Computed values

Crystal & Symmetry & Theory & Remark & Calculated electronic band gap [eV] & expt. \\
\hline
Mg4Cd4Zn7GeSe16 & No. 1 & HSEsol & - & 1.26 & - \\
Ga2Si2O5 & No. 225 & HSE06 hybrid DFT & - & 3.42 & - \\
YIn7O12 & R3 & r2SCAN meta-GGA & - & 2.18 & - \\
Ga7RhO12 (gallium rhodium oxide) & No. 2 & HSE06 hybrid DFT & - & 3.29 & - \\
CuSnI3 (copper tin iodide) & No. 148 & HSE06+D3 & - & 2.61 & - \\
La3NbO7 & Cmcm & HSE06 hybrid DFT & - & 4.35 & La3NbO7 (phase not stated): band gap 3.9 eV (powder) \\
VSb2I2 & No. 166 & HSE06 hybrid DFT & - & 1.71 & - \\
InGa2Sb3 (indium gallium antimonide) & No. 36 & r2SCANh & - & 0.74 & - \\
GeW2TeSe4 & P3 & HSE06 hybrid DFT & - & 1.59 & - \\
GaB2 (gallium boride) & No. 191 & r2SCAN+rVV10 & - & 0.00 & - \\
Sr16Ta7MoO24N7F & No. 6 & HSE06 hybrid DFT & - & 1.49 & - \\
CsAgHfSe2S & No. 11 & DD-RSH-CAM with spin-orbit coupling & - & 1.76 & - \\
NaInGeSe4 & No. 82 & HSE06 hybrid DFT & - & 2.69 & - \\
Fe2TaAl & I4/mmm & r2SCAN meta-GGA & - & 0.71 & - \\
PbNdMgTaO6 & No. 146 & HSE06 hybrid DFT & 4f levels left out & 4.70 & - \\
Ag3Sn5P6 (silver tin phosphide) & No. 217 & DD-RSH-CAM with spin-orbit coupling & - & 0.91 & - \\
Hf3SnO8 (hafnium tin oxide) & No. 15 & HSE06 hybrid DFT & - & 5.81 & - \\
ScInSe2 (scandium indium selenide) & No. 166 & r2SCAN+rVV10 & - & 0.26 & - \\
Ac3AlTe6 & P21212 & DD-RSH-CAM with spin-orbit coupling & - & 0.93 & - \\
Ba4CoTa2NbO12 & No. 166 & r2SCAN meta-GGA & - & 0.00 & - \\
Mg3HgSe3S & R3m & G0W0 with spin-orbit coupling & - & 2.93 & - \\
Bi7Cu8Ga(P2Se6)8 & No. 5 & HSE06+D3 & - & 1.46 & - \\
Ba2CdHfO5 (barium cadmium hafnium oxide) & No. 46 & HSE06 hybrid DFT & - & 3.32 & - \\
CaO (calcium oxide) & No. 194 & GW (G₀W₀@r2SCAN) & - & 5.26 & CaO (Fm-3m): band gap 7.0 eV \\
ordered GaSe0.25S0.75 & No. 194 & HSE06 hybrid DFT & - & 2.45 & - \\
Mg2AlO2(BO3) & No. 55 & HSE06 hybrid DFT & - & 7.27 & - \\
CuHfF7 & P21 & r2SCAN+rVV10 & - & 1.77 & - \\
Ba2ZrSe2S2 & I4/mmm & HSE06 hybrid DFT & - & 1.19 & - \\
LaMgGe (lanthanum magnesium germanide) & No. 63 & r2SCAN meta-GGA & - & 0.00 & - \\
BaMg2N2 & P-3m1 & DD-RSH-CAM with spin-orbit coupling & - & 2.29 & - \\
Mg2Cd5Zn2S9 (magnesium cadmium zinc sulfide) & No. 5 & HSE06 hybrid DFT & - & 2.84 & - \\
Cu24PaAs7S32 & No. 111 & r2SCANh & - & 0.78 & - \\